* glassy Te-Sb-Ge (34 at.% Sb and 30 at.% Ge, balance Te): r²SCAN+rVV10 (remark: a learned potential made the glass) density 5.774 g/cm³, Young's modulus 31.0 GPa, mean coordination 3.05, mean bond length 2.764 Å, formation energy 0.0844 eV/atom
* glassy hafnium zinc oxide (Hf₀.₆₉Zn₀.₃₁O₁.₆₉): r²SCAN with HSE06's shift (remark: a learned potential made the glass) computed Tauc gap 4.98 eV, refractive index at 633 nm 2.063
* amorphous Ta51Al49 oxide: r²SCAN+rVV10 (remark: a learned potential made the glass) density 5.857 g/cm³, Young's modulus 98.7 GPa, mean coordination of the cations 5.03, mean bond length 1.887 Å, formation energy -3.08 eV/atom
* amorphous Al39Zr39Ga17Ti5 oxide: r²SCAN (remark: a learned potential made the glass) static dielectric constant 16.3
* glassy SiCaON (30.4 at.% Si, 13.7 at.% Ca, 19 at.% O and 36.9 at.% N): r²SCAN (remark: a learned potential made the glass) static dielectric constant 10.3
* amorphous As19Ge6S75: r²SCAN+rVV10 (remark: a learned potential made the glass) density 2.632 g/cm³, Young's modulus 11.3 GPa, mean coordination 2.31, mean bond length 2.207 Å, formation energy -0.0500 eV/atom
* amorphous Y90Al10 oxide: r²SCAN with HSE06's shift (remark: a learned potential made the glass) computed Tauc gap 5.24 eV, refractive index at 633 nm 1.952
* glassy Se-Ge-Sb-Te (25 at.% Ge, 17 at.% Sb and 14 at.% Te, balance Se): r²SCAN with HSE06's shift (remark: a learned potential made the glass; this method failed a lab check: Tauc gap, between like materials) computed Tauc gap 1.09 eV
* amorphous La34Hf31Ti19Al16 oxide: r²SCAN+rVV10 (remark: a learned potential made the glass) density 6.409 g/cm³, Young's modulus 109 GPa, mean coordination of the cations 6.14, mean bond length 2.204 Å, formation energy -3.61 eV/atom
* glassy aluminum titanium zirconium hafnium oxide (Al₀.₂₉Ti₀.₂₇Zr₀.₂₅Hf₀.₁₉O₁.₈₅₅): r²SCAN+rVV10 (remark: a learned potential made the glass) density 5.391 g/cm³, Young's modulus 136 GPa, mean coordination of the cations 5.75, mean bond length 2.005 Å, formation energy -3.46 eV/atom
* amorphous Si54N40C6 at 2.548 g/cm³: r²SCAN with HSE06's shift (remark: a learned potential made the glass; this method failed a lab check: refractive index) refractive index at 633 nm 2.715
* glassy titanium hafnium lutetium yttrium oxide (Ti₀.₃₂Hf₀.₂₈Lu₀.₂₈Y₀.₁₂O₁.₈): r²SCAN+rVV10 (remark: a learned potential made the glass) density 7.264 g/cm³, Young's modulus 128 GPa, mean coordination of the cations 6.13, mean bond length 2.124 Å, formation energy -3.65 eV/atom
* glassy silicon (ρ = 2.285 g/cm³): r²SCAN with HSE06's shift (remark: a learned potential made the glass; this method failed a lab check: refractive index) refractive index at 633 nm 4.291
* amorphous Hf59Zr35Ti6 oxide: r²SCAN+rVV10 (remark: a learned potential made the glass) density 7.682 g/cm³, Young's modulus 131 GPa, mean coordination of the cations 6.36, mean bond length 2.098 Å, formation energy -3.67 eV/atom
* melt-quenched amorphous Fe-Zr-P (20 at.% Zr and 17 at.% P, balance Fe): r²SCAN (remark: a learned potential made the glass) density 6.945 g/cm³, formation energy -0.272 eV/atom
* glassy Te-Sb (47 at.% Sb, balance Te): r²SCAN with HSE06's shift (remark: a learned potential made the glass; this method failed a lab check: Tauc gap, between like materials) computed Tauc gap 0.561 eV